Computed values

formula; case; method; result
reaction of InF₃ with HCOOH to form In(HCOO)F₂ and HF in the gas phase; -; ωB97X-D3(BJ); "In-F distance (reacting bond in the first reactant) 1.92 Å; In-F Mayer bond order (reacting bond in the first reactant) 0.91; Hirshfeld charge on the In in the first reactant 0.99 e; H-O distance (reacting bond in the second reactant) 0.97 Å; H-O Mayer bond order (reacting bond in the second reactant) 0.95"
gaseous InF(OH)2; name: fluorodihydroxoindium; ωB97X-D3(BJ); "In-F distance 1.955 Å; In-O distance (center to ligand) 1.955 Å; F-In-O angle 116 degrees; O-In-O angle 128 degrees"
gaseous InF3(CO); -; PBE0-D3(BJ); "In-F distance (centre to ligand) 1.932 Å; In-C distance (centre to ligand) 2.510 Å; intrinsic atomic orbital charge on the central In 1.59 e; Bader charge on the central In 2.06 e"
the gas-phase protolysis InF3 + HI → InF2I + HF; -; ωB97X-D3(BJ); "In-F distance (reacting bond in the first reactant) 1.92 Å; In-F Mayer bond order (reacting bond in the first reactant) 0.91; Hirshfeld charge on the In in the first reactant 0.99 e; H-I distance (reacting bond in the second reactant) 1.61 Å; H-I Mayer bond order (reacting bond in the second reactant) 0.99"
gaseous InF2Cl⁺; doublet, cation of: chlorodifluoroindium; ωB97X-D3(BJ); "In-F distance (center to ligand) 1.866 Å; In-Cl distance 2.615 Å; Cl-In-F angle 98 degrees; F-In-F angle 165 degrees"
gaseous InFCl; name: chlorofluoroindium; ωB97X-D3(BJ); "In-F distance 1.958 Å; In-Cl distance 2.336 Å; Cl-In-F angle 117 degrees"
gaseous InF; name: indium monofluoride; ωB97X-D3(BJ); In-F distance 1.996 Å
InF₃ + Al(CH₃)₂Cl → InClF₂ + Al(CH₃)₂F (gas-phase ligand exchange); -; ωB97X-D3(BJ); "In-F distance (reacting bond in the first reactant) 1.92 Å; In-F Mayer bond order (reacting bond in the first reactant) 0.91; Hirshfeld charge on the In in the first reactant 0.99 e; Al-Cl distance (reacting bond in the second reactant) 2.11 Å; Al-Cl Mayer bond order (reacting bond in the second reactant) 1.14; Hirshfeld charge on the Al in the second reactant 0.58 e"
post-reactive complex for InF₃ + Al(CH₃)₂Cl → InClF₂ + Al(CH₃)₂F (ligand exchange, gas phase); total electron spin 0; ωB97X-D3(BJ); "In-F distance (bond that the reaction breaks) 4.03 Å; In-F Mayer bond order (bond that the reaction breaks) 0.00; Al-Cl distance (bond that the reaction breaks) 4.72 Å; Al-Cl Mayer bond order (bond that the reaction breaks) 0.00; In-Cl distance (bond that the reaction forms) 2.29 Å; In-Cl Mayer bond order (bond that the reaction forms) 1.04"
gaseous InF2Cl; -; PBE0-D3(BJ); "In-F distance (centre to ligand) 1.923 Å; In-Cl distance (centre to ligand) 2.278 Å; intrinsic atomic orbital charge on the central In 1.50 e; Bader charge on the central In 1.92 e"